Computed values

formula & symmetry & system & theory & result \\
\hline
GaPt$_{7}$Ca$_{2}$Si$_{3}$ & I$\bar{4}$m2, No. 119 & As-on-Si substitution (5-fold site), 1 out of 6 & r²SCAN & unit-cell edge length a 4.030 Å; lattice parameter c 27.66 Å; average bond length at the dopant site (5 nearest neighbors) 2.473 Å; atomic volume change ΔΩ/Ω$_{0}$ 0.744 % \\
(10$\bar{1}$0) Cs$_{3}$ClBr$_{2}$ surface & P$\bar{3}$m1, No. 164 & 17.4 Å slab & GGA-PBEsol & IP 4.74 eV \\
KNaCdSnS4 & I-4 & - & r²SCAN & calculated largest energy gap near the Fermi level 2.474 eV; calculated gap between the highest occupied and lowest unoccupied levels 2.474 eV \\
Pt$_{2}$YGe & Pnma, No. 62 & - & HSE & calculated E$_{gap}$ 0.00 eV \\
LaPt & Cmcm & neutral Pt vacancy, 24-atom cell, La-rich & PET-MAD-S 1.6 (machine-learned potential) & formation energy E$_{f}$ -0.10 eV \\
ordered In$_{0.5}$Ga$_{0.5}$S$_{0.25}$Se$_{0.75}$ & P3m1, No. 156 & neutral vacant Ga site (site 2 of 4), cell size N$_{atoms}$ = 48 & HSE06+D3(BJ) & calculated largest energy gap near the Fermi level 0.490 eV; calculated gap between the highest occupied and lowest unoccupied levels 0.000 eV \\
CoMnNbHf & F$\bar{4}$3m, No. 216 & - & GGA-PBEsol & unit-cell edge length a 6.143 Å \\
Mg4PtSn & R-3m & - & PET-MAD-S 1.6 (machine-learned potential) & compression modulus 55 GPa \\